Calculated properties

Formula  Symmetry  Case  Theory  Remark  Result
bare, unpassivated (110) RuAl  -  N atom (bonded to 2 Ru and Al of the surface) of adsorbed atomic N, 1.00 nm⁻² coverage  r²SCAN ΔSCF on r²SCAN+rVV10 geometries  its lab check passed, but had no case like this  binding energy Eb of the nitrogen 1s level with respect to the Fermi energy after calibration to one experimental line 396.89 eV
CuCl₂(001) surface  -  top Cu atom (originally bonded to 4 Cl) carrying 2 Br (the surface has 2 Cl fewer), 1.67 nm² surface cell  r²SCAN+rVV10  a lower magnetic state may exist  atoms-in-molecules (AIM) Bader charge of Cu 0.93 e; net Bader charge of all ligands -0.78 e; distance the Cu atom is displaced outwards 0.07 Å; shortest Cu-surface bond distance, d_min 2.27 Å; remaining back-bond count of the Cu atom to the surface 2
InGaZnO₄ (amorphous, low density, 5.24 g/cm³)  -  O atom (bonded to 1 In, 1 Ga and 1 Zn; 2.76 Å from the defect) at interstitial H (charge -1; as a hydroxyl; nearest metals Zn at 2.5 Å, Ga at 2.5 Å, In at 2.6 Å, In at 2.7 Å and Zn at 3.0 Å)  LAK on r²SCAN geometries  such values missed their lab check; a learned potential made the glass; metals trap two of the electrons, and in HSE06 such forms are almost never as stable as charge +1; includes a lasting rearrangement of the glass; the sign means little, as η is near 1  ¹⁷O quadrupole coupling C_Q (eQV_zz/h) -5.49 MHz
clean W(110) surface  -  reaction AlMe2(OiPr) → AlMe(OiPr)* + Me* (AlMe2(OiPr) = isopropoxodimethylaluminium) at a full inhibitor layer of acetic acid (bound by AcOH → C2H3O2* + ½ H2; 7.4 per nm²), less one molecule per cell,, cell footprint 1.48 nm², gas pressure set to 10 Pa  transition-state theory on rev-vdW-DF2//r²SCAN+rVV10  not checked against measurements; from a constrained structure, not a true saddle; the inhibitors move aside, over an unknown barrier; with estimated vibrations  Arrhenius activation energy referenced to the adsorbed state at 250 °C 1.72 eV; log10 of the surface reaction rate constant relative to the adsorbed state, k in s⁻¹, T = 250 °C -5.9; log10(k_rev/s⁻¹) at 250 °C -5.1; log10 of the reactive sticking coefficient at 250 °C -21.0
LuCoGe₂  Cmcm, no. 63  at the r2SCAN equilibrium geometry, lattice constants ordered a < c < b  HSE06 + Boltzmann transport with a constant mean free path  not checked against measurements  Δρ⊥/ρ0 (orbital, averaged over three axes, Bλ = 100 T·nm) 1.4 %; Δρ⊥/ρ0 (orbital, averaged over three axes, Bλ = 1000 T·nm) 37 %; orbital Δρ/ρ (B ∥ I, three-axis average, Bℓ = 100 T nm) 0.67 %; orbital Δρ/ρ (B ∥ I, three-axis average, Bℓ = 1000 T nm) 16 %
NiAl  Pm3̄m, no. 221  substitutional niobium impurity at the aluminum site  r²SCAN + defect scattering theory  not checked against measurements  Δρ0/c in the dilute limit 10.9 μΩ cm per at.%
gas-phase reaction SnCl3(OEt) → SnCl3(OH) + C2H4  -  -  transition-state theory on CCSD(T)//PBE0-D3(BJ)  not checked against measurements  log10 k∞ (s⁻¹) at 200 °C -13.0; log10 k∞ (s⁻¹) at 300 °C -8.2; log10 k∞ (s⁻¹) at 400 °C -4.8
atomic iodine on the silicon-terminated (112) face of tetragonal MoSi₂ precovered with molybdenum at 19.4 atoms/nm²  -  surface cell area 1.24 nm²  rev-vdW-DF2  the surface itself rearranges; the layer rearranges into a lower form than its reference  minimum bond length from adsorbed-species iodine to surface molybdenum 2.82 Å
the reaction Ir(CO)3* → Ir(CO)2* + CO* on Al/Ir-terminated IrAl(110)  -  -  rev-vdW-DF2  this method puts whole depositions too far uphill  reaction energy relative to isolated adsorbed species, without coadsorbate interactions -0.51 eV
CoSi₂  Fm3̄m, no. 225  C1 fluorite lattice, compression ∥ [110], all other σij = 0  r2SCAN  past the first instability in r2SCAN  lateral strain normal to both the load axis and [001] at 6% axial compression 0.9 %; lateral strain normal to both the load axis and [001] at 8% axial compression 1.3 %; lateral strain normal to both the load axis and [001] at 10% axial compression 1.8 %; lateral strain normal to both the load axis and [001] at 12% axial compression 2.5 %; lateral strain normal to both the load axis and [001] at 12.5% axial compression 2.7 %; lateral strain normal to both the load axis and [001] at 13% axial compression 3.0 %
α-cristobalite SiO2(101) with 4.9 single silanols per nm²  -  C atom (in C4H12NO3Si; bonded to 2 H, O and Si) of the adsorbed product of the step O-SiMe2(NMe2)* + O3 → O-SiMe(NMe2)(CH2-OOOH)* (earlier: SiMe2(NMe2)2 binds at O-H and loses NMe2 as HNMe2), coverage 0.61 per nm²  PBEsol ΔSCF on r²SCAN+rVV10 geometries  its lab check passed, but had no case like this; the product may have lower forms  binding energy Eb of the carbon 1s level with respect to the vacuum level of the surface without adsorbates (calibrated to one measured line) 291.56 eV
gas-phase EI fragmentation PtOF₂ + e⁻ → [PtF₂]⁺ + O + 2e⁻  -  -  ωB97M-V//ωB97X-D3(BJ)  not checked against measurements  Eth (thermochemical, 0 K) 13.63 eV
IrSi  Pnma, no. 62  oxygen hopping between interstitial positions, H₂O/H₂ atmosphere with 1 bar of each gas, along the fastest direction [010], extrapolated from the dilute regime assuming no compound forms  PBEsol + harmonic transition-state theory on rescaled r²SCAN geometries and vibrations  not checked against measurements; one hop wasn't confirmed by a DFT saddle, so a barrier may be higher  log10 permeability in atoms/(m·s) at 100 °C -17.1; log10 permeability in atoms/(m·s) at 400 °C -0.7; log10 permeability in atoms/(m·s) at 800 °C 7.1
SiHCl₃* → SiCl₃* + H* on Co/Si-terminated CoSi(100)  -  -  harmonic transition-state theory on optB88-vdW//rev-vdW-DF2  the same calculation in rev-vdW-DF2 missed its lab check on barriers; it probably has a faster way to split; an earlier saddle may be higher; further bonds break past the saddle  log10(k_rev/s⁻¹) at 300 °C, per site at unit coverages 7.6; log10 of the reactive sticking coefficient at 300 °C 0.0
amorphous gallium zinc oxide with an atomic Ga:Zn ratio of 1:2  -  O atom (bonded to 1 Ga and 3 Zn; 3.15 Å from the defect) at interstitial H (charge -1; as H on metal; nearest metals Zn at 1.7 Å, Zn at 1.7 Å, Zn at 2.8 Å, Ga at 2.8 Å and Zn at 3.1 Å)  r2SCAN  such values missed their lab check; a learned potential made the glass; usually not the lowest form at this charge; the sign means little, as η is near 1  ¹⁷O quadrupole coupling C_Q (eQV_zz/h) -2.78 MHz; EFG tensor asymmetry 0.99
beta-Ga₂O₃  C2/m, no. 12  substitutional cadmium impurity at the gallium site, charge state -1, at the Ga site coordinated by 6 O at 1.94–2.07 Å  r2SCAN  -  Bader effective charge of an individual O atom at a distance of 2.1 Å from the defect center -1.29 e; average Bader charge of 2 O atoms 2.2 Å from the defect center -1.28 e; average Bader charge of 3 O atoms 2.3 Å from the defect center -1.30 e; average Bader charge of 2 Ga atoms 3.1 Å from the defect center 2.00 e; q_Bader(Ga) for one atom 3.2 Å from the defect center (lower of 2 distinct values at this distance) 1.90 e; q_Bader(Ga) at 3.2 Å from the defect centre (mean of 2 atoms, higher-valued of 2 distinct sets there) 2.00 e